Computed values

HSEsol run on Mg6Cd6Sn12P23I (space group P1) finished: heat of formation = -0.22 eV per atom
r²SCAN run on CoTi3O7 (space group P-1) finished: η_OER = 0.94 V, free energy of adsorption ΔG_ads of OH = 0.63 eV, distance of the descriptor ΔG(*O) − ΔG(*OH) from 1.6 eV = 0.57 eV